{"formula": "clean platinum (111) versus OH-terminated amorphous HfO2 (6.7 OH/nm²)", "case": "initial uptake of MoO2Cl2 after the inhibitor butanethiol (100 Pa; a full layer wherever it stays), partial pressure of the precursor: 10 Pa", "xc": "transition-state theory on rev-vdW-DF2//r2SCAN+rVV10 (no better than guessing on published processes)", "remark": "this method missed its lab check on sticking probabilities; first steps on ideal surfaces, not a film's selectivity; one patch of a glass that a learned potential made; the limits are for a further step that takes 1 s or no time; this approach missed its lab check on selectivity; uptake on Pt(111) is rough", "lower bound on the orders of magnitude by which uptake is faster on Pt(111) than on HfO2 at 250 °C": -26.6, "orders of magnitude by which uptake on Pt(111) is faster than on HfO2 at 250 °C, upper limit": -12.4}